DFT results

Crystal; Symmetry; System; Method; Remark; Result
FePd9Ag2; P4/mmm, #123; neutral silver antisite on the palladium site (Ag_Pd) (site 1 of 4), cell size N_atoms = 24; GGA-PBEsol; -; "electronic DOS in a window of about ±0.4 eV centered on the Fermi energy 0.942 states/eV per atom; near-EF spin polarization -20.32 %; total magnetic moment per cell 9.137 μB; largest local magnetic moment (spin contribution) 3.314 μB"
TaMoS3Se; P-3m1, #164; neutral sulfur monovacancy (V_S) (site 1 of 3), cell size N_atoms = 36; r2SCAN+rVV10; -; electronic DOS in a window of about ±0.4 eV centered on the Fermi energy 0.401 states/eV per atom
Ti5Mo3N4; Pmm2; neutral N vacancy (next to 5 Mo and 1 Ti), 24-atom cell; GGA-PBEsol; -; electronic DOS in a window of about ±0.4 eV centered on the Fermi energy 0.715 states/eV per atom
SrSnF6; R-3m; -; PET-MAD-S 1.6 (machine-learned potential); -; mean atomic volume 13.8 Å3/atom
ZnAs2F12; P-1, #2; -; r2SCAN+D3(BJ); -; electron effective mass 0.75 m_e
ordered AlP0.125As0.625Sb0.25; Cm, #8; neutral arsenic monovacancy (V_As) (site 4 of 5), cell size N_atoms = 32; TPSSh; doubtful; "total magnetic moment per cell 0.500 μB; largest local magnetic moment (spin contribution) 0.055 μB"
GdO2; C2/m; (010) surface, 3.9 Å film; GGA-PBEsol; -; magnetic moment 2.33 Bohr magnetons per atom
PdCu2Al; F-43m; -; TM; doubtful: it includes the strain energy of another functional's geometry; enthalpy of formation -0.36 eV atom⁻¹
Ti4VC2N3; R3m, #160; nitrogen-site oxygen (O_N) (site 3 of 3), 1 out of 12; GGA-PBEsol; -; electronic DOS in a window of about ±0.4 eV centered on the Fermi energy 0.378 states/eV per atom
(010) CaAg3Ga3 surface; P2_1/m, #11; 10.9 Å thin film; r²SCAN; -; work function 3.89 eV
IrRhZnSn; F-43m, #216; -; GGA-PBEsol; -; softest optical mode frequency at q = 0 (negative if unstable) 130.6 cm-1
Pt2PdNi4; R3m; (11-20) surface, 6.6 Å film; r²SCAN; -; "electronic DOS in a window of about ±0.2 eV centered on the Fermi energy 0.714 states/eV per atom; near-EF spin polarization -51.93 %; largest local magnetic moment (spin contribution) 1.246 μB"
IrO3; R-3c; neutral Ir vacancy, 32-atom cell, O-rich; GGA-PBEsol; -; E_form 4.16 eV
SrNbNO2; Ima2, #46; nitrogen-site sulfur (S_N), 1 out of 6; r2SCAN+D3(BJ); -; substitutional energy 0.66 eV
(100) Bi2Se3 surface; P2_1/m, #11; 21.7 Å thin film; HSE; -; "mean nearest-neighbor separation 2.796 Å; height difference between the highest and lowest nuclei in the film 21.17 Å; minimum nearest-neighbour distance 2.701 Å"
CoNi5; Cmmm; -; r²SCAN; -; magnetic moment 0.93 Bohr magnetons per atom